DFT (r2SCAN) run on indium zinc oxide (amorphous, 5 In per 1 Zn), 11 O atoms (those within 4 Å of the defect) at an O vacancy (charge +2; the missing O was bonded to 4 In; nearest metals In at 2.0 Å, In at 2.5 Å, In at 2.9 Å, In at 3.0 Å and Zn at 3.2 Å) (remark: not checked against measurements; a learned potential made the glass; includes a lasting rearrangement of the glass; without the cell's charged background, about 0.2 eV higher per unit of positive charge) finished: mean O 1s ΔBE (initial state, same atoms, defective minus defect-free) = -0.05 eV
DFT (r2SCAN) run on In-Ga-Zn oxide (amorphous, 2:1:3 metal atomic ratio), 12 O atoms (those within 4 Å of the defect) at an O vacancy holding one H (charge -1; as H on metal; the missing O was bonded to 3 In and 1 Zn; nearest metals In at 2.0 Å, Zn at 2.4 Å, In at 2.4 Å, In at 2.5 Å and Zn at 2.9 Å) (remark: not checked against measurements; a learned potential made the glass; metals trap two of the electrons, and in HSE06 such forms are almost never as stable as charge +1; includes a lasting rearrangement of the glass; without the cell's charged background, about 0.2 eV higher per unit of positive charge) finished: mean O 1s ΔBE (initial state, same atoms, defective minus defect-free) = 0.00 eV
DFT (r2SCAN) run on indium gallium oxide (amorphous, 1 In per 5 Ga), 10 O atoms (those within 4 Å of the defect) at an O vacancy (charge +2; the missing O was bonded to 4 Ga; nearest metals Ga at 2.1 Å, Ga at 2.3 Å, Ga at 2.4 Å, Ga at 2.7 Å and Ga at 3.1 Å) (remark: not checked against measurements; a learned potential made the glass; includes a lasting rearrangement of the glass; without the cell's charged background, about 0.2 eV higher per unit of positive charge) finished: mean O 1s ΔBE (initial state, same atoms, defective minus defect-free) = 0.33 eV
DFT (r2SCAN) run on In-Ga-Zn oxide (amorphous, 3:2:1 metal atomic ratio), 13 O atoms (those within 4 Å of the defect) at interstitial H (charge -1; as H on metal; nearest metals Ga at 1.6 Å, Ga at 2.9 Å, In at 3.0 Å, Zn at 3.5 Å and Ga at 3.5 Å) (remark: not checked against measurements; a learned potential made the glass; usually not the lowest form at this charge; without the cell's charged background, about 0.2 eV higher per unit of positive charge) finished: mean O 1s ΔBE (initial state, same atoms, defective minus defect-free) = -0.10 eV
DFT (r2SCAN) run on amorphous Ga-Zn oxide (Ga:Zn = 5:1), 11 O atoms (those within 4 Å of the defect) at interstitial H (charge -1; as H on metal; nearest metals Ga at 1.6 Å, Ga at 2.6 Å, Ga at 2.7 Å, Ga at 2.8 Å and Zn at 2.9 Å) (remark: not checked against measurements; a learned potential made the glass; usually not the lowest form at this charge; without the cell's charged background, about 0.2 eV higher per unit of positive charge) finished: mean O 1s ΔBE (initial state, same atoms, defective minus defect-free) = 0.19 eV
DFT (r2SCAN) run on gallium zinc oxide (amorphous, 1 Ga per 2 Zn), 16 O atoms (those within 4 Å of the defect) at an O vacancy with one H 2.1 Å away (charge +1; as H on metal; the missing O was bonded to 3 Ga; the metals nearest to the vacant site are Ga at 1.9 Å, Ga at 2.2 Å, Ga at 2.4 Å, Zn at 2.6 Å and Zn at 2.7 Å) (remark: not checked against measurements; a learned potential made the glass; without the cell's charged background, about 0.2 eV higher per unit of positive charge) finished: mean O 1s ΔBE (initial state, same atoms, defective minus defect-free) = 0.13 eV
DFT (r2SCAN) run on amorphous Ga-Zn oxide (Ga:Zn = 2:1), 13 non-hydroxyl O atoms (those within 4 Å of the defect) at interstitial H (charge -1; as a hydroxyl; nearest metals Ga at 2.5 Å, Ga at 2.7 Å, Ga at 3.1 Å, Ga at 3.3 Å and Ga at 3.3 Å) (remark: not checked against measurements; a learned potential made the glass; metals trap two of the electrons; includes a lasting rearrangement of the glass; without the cell's charged background, about 0.2 eV higher per unit of positive charge) finished: mean O 1s ΔBE (initial state, same atoms, defective minus defect-free) = -0.18 eV
DFT (r2SCAN) run on amorphous In-Ga-Zn oxide (In:Ga:Zn = 3:1:1), 11 O atoms (those within 4 Å of the defect) at an O vacancy holding one H (charge +1; as H on metal; the missing O was bonded to 2 In and 2 Zn; nearest metals Zn at 1.5 Å, In at 2.2 Å, In at 2.3 Å, Zn at 2.3 Å and Zn at 3.4 Å) (remark: not checked against measurements; a learned potential made the glass; without the cell's charged background, about 0.2 eV higher per unit of positive charge) finished: mean O 1s ΔBE (initial state, same atoms, defective minus defect-free) = -0.17 eV
DFT (r2SCAN) run on gallium zinc oxide (amorphous, 1 Ga per 1 Zn), 14 O atoms (those within 4 Å of the defect) at an O vacancy (charge +2; the missing O was bonded to 2 Ga and 1 Zn; nearest metals Ga at 2.0 Å, Ga at 2.1 Å, Zn at 2.5 Å, Ga at 3.3 Å and Ga at 3.4 Å) (remark: not checked against measurements; a learned potential made the glass; without the cell's charged background, about 0.2 eV higher per unit of positive charge) finished: mean O 1s ΔBE (initial state, same atoms, defective minus defect-free) = 0.35 eV
DFT (r2SCAN) run on In-Ga-Zn oxide (amorphous, 5:1:3 metal atomic ratio), 13 non-hydroxyl O atoms (those within 4 Å of the defect) at interstitial H (charge -1; as a hydroxyl; nearest metals In at 2.5 Å, In at 2.5 Å, Zn at 2.5 Å, In at 2.6 Å and In at 2.7 Å) (remark: not checked against measurements; a learned potential made the glass; it may ionize in a larger cell; metals trap two of the electrons, and in HSE06 such forms are almost never as stable as charge +1; includes a lasting rearrangement of the glass; without the cell's charged background, about 0.2 eV higher per unit of positive charge) finished: mean O 1s ΔBE (initial state, same atoms, defective minus defect-free) = -0.06 eV
DFT (r2SCAN) run on In-Ga-Zn oxide (amorphous, 4:1:1 metal atomic ratio), 18 non-hydroxyl O atoms (those within 4 Å of the defect) at an O vacancy holding two H (charge +2; as one H on metal and a hydroxyl; the missing O was bonded to 4 In; nearest metals In at 2.1 Å, In at 2.3 Å, In at 2.5 Å, In at 2.6 Å and Ga at 3.3 Å) (remark: not checked against measurements; a learned potential made the glass; without the cell's charged background, about 0.2 eV higher per unit of positive charge) finished: mean O 1s ΔBE (initial state, same atoms, defective minus defect-free) = 0.23 eV
DFT (r2SCAN) run on amorphous InGaZnO4 generated with a cooling rate of 270 K/ps, 18 O atoms (those within 4 Å of the defect) at an O vacancy with one H 3.6 Å away (charge -1; as H on metal; the missing O was bonded to 2 In and 1 Ga; the metals nearest to the vacant site are Zn at 1.5 Å, In at 1.9 Å, Zn at 2.1 Å, Zn at 2.6 Å and Ga at 3.0 Å) (remark: not checked against measurements; a learned potential made the glass; metals trap two of the electrons, and in HSE06 such forms are almost never as stable as charge +1; includes a lasting rearrangement of the glass; without the cell's charged background, about 0.2 eV higher per unit of positive charge) finished: mean O 1s ΔBE (initial state, same atoms, defective minus defect-free) = 0.01 eV
DFT (r2SCAN) run on gallium zinc oxide (amorphous, 1 Ga per 5 Zn), 11 O atoms (those within 4 Å of the defect) at interstitial H (charge -1; as H on metal; nearest metals Zn at 1.6 Å, Ga at 1.7 Å, Ga at 3.1 Å, Zn at 3.2 Å and Zn at 3.4 Å) (remark: not checked against measurements; a learned potential made the glass; usually not the lowest form at this charge; without the cell's charged background, about 0.2 eV higher per unit of positive charge) finished: mean O 1s ΔBE (initial state, same atoms, defective minus defect-free) = -0.20 eV
DFT (r2SCAN) run on In-Ga-Zn oxide (amorphous, 1:3:6 metal atomic ratio), 11 non-hydroxyl O atoms (those within 4 Å of the defect) at interstitial H (charge +1; as a hydroxyl; nearest metals Zn at 2.3 Å, Ga at 2.5 Å, Ga at 2.6 Å, Zn at 2.7 Å and Ga at 3.1 Å) (remark: not checked against measurements; a learned potential made the glass; without the cell's charged background, about 0.2 eV higher per unit of positive charge) finished: mean O 1s ΔBE (initial state, same atoms, defective minus defect-free) = 0.18 eV
DFT (r2SCAN) run on indium gallium oxide (amorphous, 1 In per 2 Ga), 12 non-hydroxyl O atoms (those within 4 Å of the defect) at interstitial H (charge -1; as a hydroxyl; nearest metals Ga at 2.4 Å, Ga at 2.6 Å, In at 2.6 Å, Ga at 2.7 Å and In at 3.0 Å) (remark: not checked against measurements; a learned potential made the glass; metals trap two of the electrons, and in HSE06 such forms are almost never as stable as charge +1; without the cell's charged background, about 0.2 eV higher per unit of positive charge) finished: mean O 1s ΔBE (initial state, same atoms, defective minus defect-free) = 0.05 eV